| Compound | Space group | Case | Method | Remark | Result |
|---|---|---|---|---|---|
| Sn2Si4C3Ge3 | Pmm2 | - | MACE-MPA-0 (machine-learned potential) | - | shear modulus (Hill average) 40.89 GPa; Young's modulus (Hill average) 107.6 GPa; Poisson's ratio (Hill average) 0.316; Vickers hardness (empirical estimate) 6.174 GPa; longitudinal speed of sound in a polycrystal 5.667 km/s; transverse speed of sound in a polycrystal 2.939 km/s |
| AsCaCo2P | I4mm, #107 | - | HISS | - | volume 15 Å³/atom |
| CuNbO3 | P21/c | +2% biaxial strain in the (001) plane, other dimensions held | r2SCAN meta-GGA | - | onset of strong absorption (10 per μm) 1.533 eV; reflectance at 589 nm 33.47 %; refractive index at 589 nm 3.017; extinction coefficient at 589 nm 1.415; refractive index at 193 nm 1.935; extinction coefficient at 193 nm 1.496 |
| Mg3Nb6O11 | P-3m1, #164 | -0.75% biaxial strain in the (0001) plane | HSE06 hybrid DFT | - | strain normal to the (0001) plane 0.547 % |
| AsBaO6V | P312, #149 | - | MS0 | - | volume 14 Å³/atom |
| CaGeN4SiZn | I-4, #82 | - | HSE06+BSE | - | refractive index at 589 nm with excitons 2.347 |
| Co3Pd5 | P4/mmm | +1.5% biaxial strain in the (001) plane | TM | - | net magnetic moment 0.9 μB/atom |
| AlAuO6Ti2 | P4/mmm, #123 | at 12 GPa | r2SCAN meta-GGA | - | lattice constant a 3.734 Å; lattice constant c 7.458 Å; density 6.639 g/cm³; mean distance to the nearest neighbour 1.992 Å; shortest distance from Al to its first shell of neighbours 2.349 Å; longest distance from Al to its first shell of neighbours 2.640 Å |
| DyPbPt | F-43m, #216 | - | DFT (PBEsol) | not the ground state | density 12.68 g/cm³; mean distance to the nearest neighbour 2.886 Å; lattice constant a 6.664 Å; mean distance from the Pt site to its 8 nearest neighbours 2.886 Å |
| C2ClNO | P-1, #2 | - | PET-OMAD-S+D3(BJ) (machine-learned potential) | - | volume 17 Å³/atom |
| AlO3Sn | P-31m, #162 | - | SevenNet-0 (machine-learned potential) | - | volume 14 Å³/atom |
| Lu4O12RhSc2 | P1, #1 | - | r2SCAN meta-GGA | doubtful | hole mass (harmonic mean over directions) 1.964 m_e |
| IrMn8 | I4/mmm, #139 | on the lattice of IrNi8 | r2SCAN meta-GGA | - | computed band gap 0.0 eV |
| RbSe2Ti | C2/c, #15 | - | r2SCAN meta-GGA | - | lattice constant a 7.691 Å; lattice constant b 12.32 Å; lattice constant c 6.089 Å; density 3.668 g/cm³; mean distance to the nearest neighbour 2.757 Å; β of the conventional cell 114.0 ° |
| AgAlS2 (silver aluminum sulfide) | P3m1, #156 | +4.5% shear strain between [1-100] and [0001] | r2SCAN meta-GGA | - | hole mass (harmonic mean over directions) 0.722 m_e; energy relative to the unstrained cell 2.552 meV/atom; shear stress 0.993 GPa |
| LaZnP | P63/mmc | - | PET-OMAD-S (machine-learned potential) | - | elastic constant C44 70.01 GPa; Poisson's ratio (Hill average) 0.228; longitudinal speed of sound in a polycrystal 4.979 km/s; transverse speed of sound in a polycrystal 2.957 km/s; elastic Debye temperature 357.5 K |